Computed values

With r2SCAN meta-GGA, we obtain for the (111) surface of Fr2RbScF6 [Fm-3m] (remark: perhaps lowered by a distortion) a surface energy per unit area of 0.64 J/m2.
With r2SCAN+rVV10, we obtain for the (301) surface of TlCu2AsS4 [I-42m] a surface energy per unit area of 0.19 J/m2.
Calculations on the (0001) facet of MnFe$_6$In$_3$GaTiO$_{18}$ [#143] with r2SCAN+U (remark: may be polar) yield a surface energy per unit area of 1.21 J/m2.
With r2SCAN meta-GGA, we obtain for the (210) surface of NbMnAs [Pnma] a surface energy per unit area of 1.34 J/m2.
Calculations on the (100) facet of Ba$_4$Sb$_2$Se [#122] with r2SCAN+rVV10 (remark: may be polar) yield a surface energy per unit area of 0.75 J/m2.
With r2SCAN meta-GGA, we obtain for the (10-11) facet of copper scandium titanium oxide (Cu$_3$ScTi$_3$O$_9$) [#143] (remark: may be polar) a surface energy per unit area of 0.99 J/m2.
With r2SCAN meta-GGA, we obtain for the (101) facet of La$_2$FeTiAsN$_3$ [#129] a surface energy per unit area of 1.23 J/m2.
With r2SCAN meta-GGA, we obtain for the (-143) facet of Al$_2$Ge$_2$O$_7$ [#2] a surface energy per unit area of 1.28 J/m2.